Simulation summary

According to PBEsol, the (11-20) surface of Zr2TiN in P63/mmc (7.9 Å film) has an electronic DOS in a window of about ±0.2 eV centered on the Fermi energy of 1.059 states/eV per atom.
At the mBEEF level, the (110) surface of RhO2 in Pa-3 (6.8 Å film) shows an electronic DOS in a window of about ±0.2 eV centered on the Fermi energy of 0.672 states/eV per atom.